{"formula": "Li2PdAl", "sg": "F-43m", "xc": "r2SCAN", "interband ε2 (3 eV)": 3.2, "interband ε2 (5 eV)": 6.4}
{"formula": "LaY2Mg3RhIr2", "sg": "Amm2, no. 38", "xc": "r2SCAN", "interband ε2 (0.5 eV)": 52, "interband ε2 (0.75 eV)": 47, "interband ε2 (1 eV)": 42, "interband ε2 (1.25 eV)": 37, "interband ε2 (1.5 eV)": 25, "interband ε2 (2 eV)": 19}
{"formula": "Sc4C2BiSb", "sg": "P-6m2", "xc": "r2SCAN", "interband ε2 (3 eV)": 9.6, "interband ε2 (5 eV)": 8.8}
{"formula": "La-Pt-Ag compound La4PtAg3", "sg": "Pmm2, no. 25", "xc": "r2SCAN", "interband ε2 (0.5 eV)": 77, "interband ε2 (0.75 eV)": 45, "interband ε2 (1 eV)": 34, "interband ε2 (1.25 eV)": 26, "interband ε2 (1.5 eV)": 18, "interband ε2 (2 eV)": 9.1}